## PbCdSe2 (space group P3m1)
rSCAN results
remark: doubtful
hole eff. mass (directional harmonic avg.): 0.636 m_0

## HgMg2Te3 (space group P3m1)
PBE+D3(BJ) results
hole eff. mass (directional harmonic avg.): 0.179 m_0

## Ca2TiSnO6 (space group P4/mmm), on the lattice of Pb2TiSnO6
PBEsol results
remark: doubtful
hole eff. mass (directional harmonic avg.): 1.203 m_0

## La1 Na1 O6 Sn2 (space group Fm-3m), under an applied pressure of 7.5 GPa
mBJ results
remark: doubtful
hole eff. mass (directional harmonic avg.): 1.450 m_0

## Cd5PbS6 (space group Cm)
r2SCAN results
remark: doubtful
hole eff. mass (directional harmonic avg.): 1.502 m_0

## GaAs (space group F-43m), on the lattice of GaP
mBJ results
hole eff. mass (directional harmonic avg.): 0.208 m_0
experimental value: unstrained GaAs (F-43m): hole mass 0.45 m_e (valence band mass)

## ordered Sn0.5Ge0.5O2 (space group Pnc2)
PBEsol results
remark: doubtful
hole eff. mass (directional harmonic avg.): 2.106 m_0

## F3 Sc1 (space group Pm-3m)
PBE results
remark: doubtful
hole eff. mass (directional harmonic avg.): 3.462 m_0

## ordered Ge0.25Si0.75O2 (space group Pmmm), +2.4% (001) biaxial strain
PBEsol results
hole eff. mass (directional harmonic avg.): 1.253 m_0
E_strain: 21.43 meV atom⁻¹
⟨σ_∥⟩ (tension positive): 17.04 GPa

## Al6 Mo1 O12 (space group R-3), applied [11-20]–[1-100] shear of +3.38%
r2SCAN results
remark: doubtful
hole eff. mass (directional harmonic avg.): 1.010 m_0

## Al1 Cd1 In1 O4 (space group R3m), +2% axial strain along [11-20] at fixed cross-section
PBEsol+D3 results
remark: doubtful: the differences between the cells may be largely numerical noise or rounding
hole eff. mass (directional harmonic avg.): 2.779 m_0

## ordered Cd0.75Zn0.25Te0.5Se0.5 (space group Amm2), -1.2% [001] uniaxial strain
r2SCAN results
hole eff. mass (directional harmonic avg.): 0.221 m_0
E_strain: 0.412 meV atom⁻¹
axial stress under uniaxial loading (tensile positive): -0.314 GPa